DFT results

crystal & space group & system & functional & surface energy [J/m2] \\
\hline
cubic potassium tantalate (KTaO$_3$) & Pm$\bar{3}$m & (310) facet & r2SCAN+rVV10 & 1.3 \\
triclinic Mg$_{11}$BeSi$_{12}$As$_{24}$ & P1 & (1$\bar{1}$1) facet & r2SCAN & 0.9 \\
LuBi2Cu3O3Se3 & Pmmn & (302) surface & r2SCAN & 0.5 \\
hexagonal HoErTaB$_6$ & P$\bar{6}$m2 & (21$\bar{3}$1) facet & r2SCAN+rVV10 & 2.8 \\